Calculated properties

r2SCAN gives monoclinic AgAu₃InGa in P2₁/m, No. 11 a reflectance at 450 nm of 70 %, a reflectance at 550 nm of 74 %, a reflectance at 633 nm of 77 % and a reflectance at 650 nm of 78 %.
r2SCAN+rVV10 gives Zr2Te3 in C2/c a reflectance at 450 nm of 36 %, a reflectance at 550 nm of 37 %, a reflectance at 633 nm of 35 % and a reflectance at 650 nm of 35 %.
r2SCAN predicts that hexagonal InHf₄N₃ in P6₃/mmc, No. 194 has a reflectance at 450 nm of 61 %, a reflectance at 550 nm of 63 %, a reflectance at 633 nm of 62 % and a reflectance at 650 nm of 62 %.
r2SCAN+rVV10 predicts that Ag4Te3Se2 in C2/m has a reflectance at 450 nm of 34 %, a reflectance at 550 nm of 37 %, a reflectance at 633 nm of 38 % and a reflectance at 650 nm of 40 %.
r2SCAN predicts that CaRhGa2 in Pnma has a reflectance at 450 nm of 48 %, a reflectance at 550 nm of 52 %, a reflectance at 633 nm of 55 % and a reflectance at 650 nm of 55 %.
r2SCAN+rVV10 gives tetragonal AmOI in P4/nmm, No. 129 a reflectance at 450 nm of 17 %, a reflectance at 550 nm of 15 %, a reflectance at 633 nm of 15 % and a reflectance at 650 nm of 15 %.
r2SCAN predicts that Mg3Ir2P2 in Cmcm has a reflectance at 450 nm of 41 %, a reflectance at 550 nm of 39 %, a reflectance at 633 nm of 46 % and a reflectance at 650 nm of 47 %.
r2SCAN gives MoRhIr2 in Ama2 a reflectance at 450 nm of 66 %, a reflectance at 550 nm of 64 %, a reflectance at 633 nm of 63 % and a reflectance at 650 nm of 63 %.
r2SCAN predicts that Ba4CaAl5Sn in P-6m2 has a reflectance at 450 nm of 49 %, a reflectance at 550 nm of 50 %, a reflectance at 633 nm of 53 % and a reflectance at 650 nm of 53 %.
r2SCAN predicts that Ni8GaAs2 in C2/m has a reflectance at 450 nm of 49 %, a reflectance at 550 nm of 57 %, a reflectance at 633 nm of 59 % and a reflectance at 650 nm of 59 %.
r2SCAN gives tetragonal YNbPt₆ in P4/mmm, No. 123 a reflectance at 450 nm of 63 %, a reflectance at 550 nm of 62 %, a reflectance at 633 nm of 57 % and a reflectance at 650 nm of 57 %.
r2SCAN predicts that tetragonal CaLa₃Au₄ in I4/mmm, No. 139 has a reflectance at 450 nm of 35 %, a reflectance at 550 nm of 65 %, a reflectance at 633 nm of 63 % and a reflectance at 650 nm of 60 %.